Within r2SCAN+rVV10, a film of Zr2N2S(0001) (P63/mmc) on SrGd2O4(100) (Pnma) is found to have a separation work of 1.02 J/m2, a minimum atom–atom distance between film and substrate of 2.04 angstrom and an interfacial dipole of 2.27 eV.
Within r2SCAN meta-GGA, BaCuSi2BS7 in P31 is found to have a volumetric mass density of 3.41 g/cc, an E_compound − E_competing phases of 80 meV/atom and a cohesive energy of the solid of 4.44 eV/atom.
a film of Au(111) (Fm-3m) on Na2Se(111) (Fm-3m) was studied in r2SCAN+rVV10, where its minimum atom–atom distance between film and substrate equals 2.79 angstrom and its interfacial dipole equals 2.01 eV.
Zr6CuSn2 in P-62m was studied in r2SCAN+rVV10, for its lowest face, where its γs equals 1.85 J/m2 and its Φ equals 4.10 eV.
Zr13Be4B22 in P-6 was studied in r2SCAN meta-GGA, where its net magnetization equals 0.00 Bohr magnetons per atom.
Within r2SCAN+rVV10, Im-3m Fe(110) on P63/mmc BN(0001) is found to have a minimum atom–atom distance between film and substrate of 2.15 angstrom and an interfacial dipole of 1.16 eV.
Within r2SCAN+rVV10 with HSE06 band edges, Pm-3m HoTl(110) on P63mc AlN(11-20) (remark: this method failed a lab check: a barrier's change between two metals on one substrate; 4f levels left out) is found to have an n-type SBH of 2.41 eV and a p-type SBH of 3.23 eV.
Within r2SCAN+rVV10 with HSE06 band edges, Ge(111) (Fd-3m) covered by La2O3(01-11) (P-3m1), coincidence cell 2 is found to have a valence band step from Ge to La2O3 of -3.44 eV and a conduction band step from Ge to La2O3 of 1.17 eV.
Mo(110) on ZrSiO4(101) (zircon structure) was studied in r2SCAN+rVV10 with HSE06 band edges, where its n-type SBH equals 2.23 eV.
HfO2(111) (Fm-3m) covered by Li2S(111) (Fm-3m) was studied in r2SCAN+rVV10 with HSE06 band edges, where its valence band step from HfO2 to Li2S equals 2.29 eV and its conduction band step from HfO2 to Li2S equals 1.18 eV.
Within r2SCAN+rVV10, ZrS2 on PtSSe is found to have an interlayer binding energy per unit area of 14.6 meV/Å^2, a vdW gap width of 3.37 angstrom and an interfacial dipole of 0.119 eV.
Within r2SCAN+rVV10, Pbcm PbO(100) on P-1 HfZrO4(110) [baddeleyite (110)] is found to have a separation work of 0.665 J/m2, a minimum atom–atom distance between film and substrate of 2.05 angstrom and an interfacial dipole of -0.935 eV.
In/InAlP2(001) was studied in r2SCAN with HSE06 band edges (remark: this method failed a lab check: a barrier's change between two contacts on one III–V crystal; this method failed a lab check: a barrier's change between two nitrides or other such compounds on Si or Ge), where its n-type SBH equals 1.23 eV and its p-type SBH equals 0.999 eV.
BiGaGe6O16 in Pmmn was studied in r2SCAN meta-GGA, where its E_form equals -1.68 eV/atom.
The (021) surface of HoCoNi2B2 in Cmmm (spin-unpolarized) was studied in DFT-LDA, where its workfunction equals 4.38 eV.
Within r2SCAN meta-GGA, the a-SiO2/a-HfO2 heterostructure with a ternary oxide interlayer of 75 cation% Pb and 25 cation% Nb (remark: a learned potential made the glass) is found to have a shift in threshold voltage of -0.661 V, an added stack thickness Δt of 3.16 angstrom and a per-cation energy referenced to the corresponding crystalline oxide of -0.407 eV.
a film of a-Al0.5Ga0.5O0.91N0.39 on GaN was studied in dielectric-dependent PBE0 (remark: a learned potential made the glass), where its computed forbidden gap width of the dielectric equals 4.28 eV.
Within HSE06 hybrid DFT, WMoC2 in P-6m2 is found to have a computed bandgap energy of 0.00 eV. Experiment gives it a band gap of 0 eV (hexagonal, a metal, no gap).
Within HSE06 + spin-orbit coupling, a Zn0.875Mg0.125O/Zn0.75Mg0.25O heterostructure, pseudomorphic on Mg0.1875Zn0.8125O(0001) is found to have a conduction band step from Zn0.875Mg0.125O to Zn0.75Mg0.25O of 0.184 eV, a computed bandgap of Zn0.875Mg0.125O of 2.74 eV and a computed bandgap of Zn0.75Mg0.25O of 3.04 eV.
Within r2SCAN meta-GGA, Ba2PbTiO6 in Fm-3m is found to have a net magnetization of 0.00 Bohr magnetons per atom.
In3ClF2 in P21/m was studied in r2SCAN+rVV10, where its net magnetization equals 0.00 Bohr magnetons per atom.
Within r2SCAN+rVV10, a film of MgI2(0001) (P-3m1) on K3P(0001) (P63/mmc) is found to have a separation work of 0.173 J/m2, a minimum atom–atom distance between film and substrate of 3.52 angstrom and an interfacial dipole of 0.611 eV.
Within r2SCAN+rVV10, a film of Li2S(110) (Fm-3m) on Ge(110) (Fd-3m), coincidence cell 2 is found to have a separation work of 1.07 J/m2, a minimum atom–atom distance between film and substrate of 2.49 angstrom and an interfacial dipole of -1.78 eV.
Within r2SCAN+rVV10, a film of AlInAs2(100) (P-4m2) [zincblende (110)] on InP(110) (F-43m) is found to have a separation work of 1.82 J/m2, a minimum atom–atom distance between film and substrate of 2.37 angstrom and an interfacial dipole of 0.0918 eV.
Within r2SCAN+rVV10 with HSE06 band edges, La2O3(0001) (P-3m1) covered by Mg3Sb2(10-11) (P-3m1), coincidence cell 2 is found to have a valence band step from La2O3 to Mg3Sb2 of 3.43 eV and a conduction band step from La2O3 to Mg3Sb2 of -1.32 eV.
GaP(100) (F-43m) covered by CaO(100) (Fm-3m) was studied in r2SCAN+rVV10 with HSE06 band edges, where its valence band step from GaP to CaO equals -2.80 eV and its conduction band step from GaP to CaO equals 0.301 eV.
Within r2SCAN+rVV10, a film of YAg(110) (Pm-3m) on TiSi(110) (Pnma) is found to have a separation work of 2.50 J/m2, a minimum atom–atom distance between film and substrate of 2.51 angstrom and a contact potential of -0.737 eV.
Within r2SCAN+rVV10 with HSE06 band edges, P63mc BeO(11-20) on I-42d CuGaS2(101) is found to have a valence band step from CuGaS2 to BeO of -3.18 eV and a conduction band step from CuGaS2 to BeO of 4.23 eV.
Within HSE06 + spin-orbit coupling, a Ga0.6875In0.3125As/AlSb0.5625As0.4375 heterostructure, pseudomorphic on In0.375Al0.625As(001) is found to have a conduction band step from Ga0.6875In0.3125As to AlSb0.5625As0.4375 of 0.739 eV, a valence band step from AlSb0.5625As0.4375 to Ga0.6875In0.3125As of -0.0888 eV, a computed bandgap of Ga0.6875In0.3125As of 0.719 eV and a computed bandgap of AlSb0.5625As0.4375 of 1.37 eV.
a ZnO/Zn0.625Mg0.375O heterostructure, pseudomorphic on Cd0.25Zn0.75O(0001) was studied in HSE06 + spin-orbit coupling, where its conduction band step from ZnO to Zn0.625Mg0.375O equals 0.579 eV, its computed bandgap of ZnO equals 2.47 eV and its computed bandgap of Zn0.625Mg0.375O equals 3.30 eV.
R-3m B(01-12) on P42/nmc HfO2(001) was studied in r2SCAN+rVV10 with HSE06 band edges, where its valence band step from HfO2 to B equals 4.35 eV and its conduction band step from HfO2 to B equals 0.0983 eV.
Cu(111) (Fm-3m)/ScAlCO(10-11) (R-3m) was studied in r2SCAN+rVV10 with HSE06 band edges (remark: this method failed a lab check: a barrier's change between two metals on one substrate), where its n-type SBH equals 0.840 eV and its p-type SBH equals 0.328 eV.